NiAgCu4 [P-3m1] was studied in MACE-MPA-0 (machine-learned potential) (remark: without LO-TO splitting), where its highest zone-center phonon frequency equals 249 cm-1.
The (1 0 0) surface of Ca2Pt2Sn [Immm] (6.7 Å thick) was studied in N12 (remark: doubtful), where its density of states within about 0.2 eV of the Fermi level equals 0.588 states/eV per atom.
A neutral Ti-on-Zn antisite defect in TiRh5Zn2 [I4/mmm] (32-atom cell, μi = μi(pure element)) was studied in DFT-r2SCAN, where its formation energy equals -1.16 eV.
BaCuBi [P-6m2] was studied in PET-MAD-S 1.6 (machine-learned potential) (remark: without LO-TO splitting), where its highest zone-center phonon frequency equals 151 cm-1.
Within HSEsol, the (010) surface of SrMgSn [Pnma] (9.7 Å film) is found to have an electron affinity of 2.86 eV.
Mo3ReS6Te2 [Pmm2] was studied in HSE06+D3(BJ), where its density of states within about 0.4 eV of the Fermi level equals 0.178 states/eV per atom.
Sc6ReO12 [R-3] was studied in DFT-HSE06, where its computed widest gap near the Fermi level equals 1.823 eV, its computed gap between filled and empty levels equals 1.587 eV and its largest spin moment on one atom equals 0.549 μB.
A neutral S vacancy (site 7 of 7) in Pb3Bi2S6 [P-1] (simulation box of 44 atoms) was studied in DFT (LDA), where its computed widest gap near the Fermi level equals 0.206 eV and its computed gap between filled and empty levels equals 0.206 eV.
Within AM05, the (100) surface of LaNi9In2 [P4/mbm] (12.3 Å film) (remark: doubtful: it includes the strain energy of another functional's geometry) is found to have a surface energy of 2.18 J/m2.
A neutral Mo vacancy (site 3 of 3) in TaW3Mo3N7 [Cm] (42-atom cell) was studied in DFT-r2SCAN, where its density of states within about 0.4 eV of the Fermi level equals 0.400 states/eV per atom.
Within MGGAC, Mn2FeB2 [P4/mbm] is found to have a density of states within about 0.4 eV of the Fermi level of 0.479 states/eV per atom, a spin polarisation near the Fermi level of 27.21 % and a largest spin moment on one atom of 2.691 μB.
A neutral Pd-on-Cu antisite defect in Pd5Au2Cu [Pbam] (simulation box of 32 atoms) was studied in DFT-HSE06, where its density of states within about 0.4 eV of the Fermi level equals 0.622 states/eV per atom.
Ti6CrMn2Ir3 [Cmmm] was studied in DFT-HSE06, where its formation energy equals -0.50 eV/atom.
Within DFT-PBEsol, Zr2Co3Al [P6_3/mmc] (remark: without LO-TO splitting) is found to have a highest zone-center phonon frequency of 398 cm-1.
Within DFT-r2SCAN, Pd2Ag7 [P-62m] is found to have a lattice constant a of 7.868 Å, a lattice constant c of 2.840 Å, a density of 10.56 g/cm³, a mean distance to the nearest neighbour of 2.773 Å and a mean distance from Pd to its 11 nearest neighbours of 2.835 Å.
LaZnAl [C2/m] was studied in DFT-PBEsol, where its density of states within about 0.4 eV of the Fermi level equals 0.601 states/eV per atom, its shear modulus (Hill average) equals 40.08 GPa, its Young's modulus (Hill average) equals 97.93 GPa, its Poisson's ratio (Hill average) equals 0.222, its longitudinal speed of sound in a polycrystal equals 4.411 km/s and its transverse speed of sound in a polycrystal equals 2.637 km/s.
CoPtO3 [Cmmm] was studied in DFT-PBEsol, where its net magnetic moment equals 0.36 μB/atom.
The (100) surface of Cs2PdI2Cl4 [I4/mmm] (8.0 Å film) was studied in DFT-r2SCAN, where its surface energy equals 0.14 J/m2.
Within DFT-r2SCAN, the (1 1 0) surface of Zr6C3O2 [C2/m] (14.1 Å thick) is found to have a mean distance to the nearest neighbour of 2.217 Å, a distance between the film's outermost nuclei of 13.09 Å and a shortest distance between two atoms of 2.108 Å.
Within DFT-HSE06, the (11-20) surface of TiNb3C3 [R3m] (6.2 Å thick) is found to have a work function of 3.46 eV.
La4Co2Zn3 [P2/m] was studied in MACE-MPA-0 (machine-learned potential), where its volume equals 23.6 Å³/atom.
Within DFT-PBEsol, the (010) surface of InAlPSb [P21/m] (9.9 Å film) is found to have a surface energy of 0.48 J/m2.
Within DFT-PBEsol, Ca4CuAg3Te4F4 [I-42m] (remark: doubtful) is found to have a hole mass (harmonic mean over directions) of 0.436 m_e.
Within DFT-HSE06, GeBi2Te4 [R-3m] is found to have a computed widest gap near the Fermi level of 1.040 eV and a computed gap between filled and empty levels of 1.040 eV. Experiment gives GeBi2Te4 (R-3m) a band gap of 0.18 eV.